Crystal & Symmetry & Case & Functional & Remark & Result \\
\hline
YScIn2N4 & P2/m & neutral Y-on-Sc antisite, 32-atom cell, from the pure elements & r²SCAN+D3(BJ) & doubtful: it includes the strain energy of another functional's geometry & E$_{form}$ 0.13 eV \\
BaNb$_2$O$_8$Pb$_2$ & R3m & - & r2SCAN & - & V/N 17.0 Å^3/atom \\
AuBaSn(11$\bar{2}$0) & P6$_3$/mmc & t$_{film}$ = 9.4 Å & PBEsol & - & surface formation energy 0.72 J/m² \\
Mn2RuZnN & P4/mmm & neutral Ru vacancy, 40-atom cell & r²SCAN+rVV10 & - & near-Fermi-level density of states (DOS, window half-width ≈ 0.4 eV) 0.489 states/eV per atom; total magnetic moment per cell 0.000 Bohr magnetons; largest local magnetic moment (spin contribution) 3.223 Bohr magnetons \\
SrFe2P2 & I4/mmm & (101) surface, 7.1 Å film & PBEsol & - & near-Fermi-level density of states (DOS, window half-width ≈ 0.2 eV) 0.906 states/eV per atom; spin polarization ratio near the Fermi energy -43.30 %; largest local magnetic moment (spin contribution) 1.553 Bohr magnetons \\
SnGe2SeTe2 & Cm & (010) surface, 6.3 Å film & LDA & - & CBM depth below vacuum 4.49 eV \\
CaP$_4$Pd$_4$Sr$_3$ & Pmm2 & - & r2SCAN & - & K$_0$ 82 GPa \\
Ag$_2$SiTe$_3$ & Cc & Se$_\text{Te}$ center (site 1 of 3), on 1 of 18 sublattice sites & PBEsol & - & lattice parameter a 7.412 Å; b 13.26 Å; c-axis length 7.414 Å; average bond length at the dopant site (4 nearest neighbors) 2.536 Å; volume change per atom -1.053 % \\
AuCa$_3$Pd$_2$(110) & P4/mmm & t$_{film}$ = 4.9 Å & PBEsol & - & surface formation energy 0.70 J/m² \\
Ag$_2$Al$_2$Cu(11$\bar{2}$0) & R3m & t$_{film}$ = 5.7 Å & PBEsol & - & surface formation energy 1.18 J/m² \\
CdMgS$_2$ & Cm & - & HSE06 & doubtful: it includes the strain energy of another functional's geometry & ΔH$_f$ -1.14 eV/atom \\
ReSeTe & P$\bar{1}$ & - & rVV10 & - & ΔH$_f$ -0.16 eV/atom \\
HgTe & F$\bar{4}$3m & As$_\text{Te}$ center, x_As = 3.7% & GAM & - & calculated E$_{gap}$ (HOMO-LUMO) 0.000 eV \\
K4AgAu3C8 & Fmmm & - & PBEsol & - & V/N 24.4 Å^3/atom \\
FeSi-type AlPt & - & Fe$_\text{Pt}$ center, on 1 of 16 sublattice sites & HSE06 & - & near-Fermi-level density of states (DOS, window half-width ≈ 0.4 eV) 0.162 states/eV per atom; spin polarization ratio near the Fermi energy -31.09 %; total magnetic moment per cell 2.49 Bohr magnetons; largest local magnetic moment (spin contribution) 2.830 Bohr magnetons \\
Co$_2$RuTa(100) & I4/mmm & t$_{film}$ = 5.5 Å & PBEsol & - & workfunction 4.65 eV \\
Al$_2$N$_6$Sc$_3$Y & Cm & O$_\text{N}$ center (next to 1 Al and 5 Sc), x_O = 16.7% & HSE06 & - & calculated widest gap in the density of states around E$_F$ 1.839 eV; calculated E$_{gap}$ (HOMO-LUMO) 0.000 eV \\
CaMg$_2$Rh & Pnma & V$_\text{Ca}$ (q = 0) center, simulation box of 32 atoms & r2SCAN & - & average outward relaxation of the first-neighbor shell around the defect -0.055 Å; maximum host-atom displacement 0.205 Å \\
CdP$_2$Pb & I$\bar{4}$2d & - & optB88-vdW & - & elastic tensor component C$_{44}$ 31.25 GPa; highest Gamma-point phonon wavenumber of the calculated cell 295.2 1/cm; Poisson's ratio (Voigt–Reuss–Hill average) 0.301; isotropic aggregate V$_P$ 3.799 km/s; polycrystalline shear wave velocity 2.026 km/s; Debye characteristic temperature from elastic data 221.0 K \\
IrPTe(001) & Pbca & t$_{film}$ = 18.3 Å & TASK & - & IP 4.82 eV \\
Pb7S2Se3Te2 & P-1 & neutral Li interstitial, 28-atom cell, from the pure elements & HSE06 & doubtful: it includes the strain energy of another functional's geometry & E$_{form}$ -0.39 eV \\
GaGeN$_2$Ti$_4$ & P$\bar{6}$m2 & - & vdW-DF3-opt1 & doubtful: it includes the strain energy of another functional's geometry & ΔH$_f$ -1.38 eV/atom \\
CSi$_6$Sn & P1 & V$_\text{C}$ (q = 0) center, simulation box of 32 atoms & TPSSh & - & calculated widest gap in the density of states around E$_F$ 0.414 eV; calculated E$_{gap}$ (HOMO-LUMO) 0.414 eV \\
Au$_2$CuIn$_2$Sn & P$\bar{4}$m2 & Al$_\text{In}$ center (4-fold site), on 1 of 8 sublattice sites & r²SCAN+SOC & doubtful: it includes the strain energy of another functional's geometry & ΔE$_{sub}$ -0.27 eV \\